* monoclinic CdSSe₂Zn₂ in No. 8, (010) facet, 6.1 Å thick film: PBE surface energy per unit area 0.3 J/m²
* monoclinic ordered Sn₀.₁Ge₀.₉ in No. 8, neutral vacant germanium site (Va_{Ge}) (site 5 of 9), simulation box of 30 atoms: r2SCAN DOS within ~0.4 eV of EF 0.195 states/eV per atom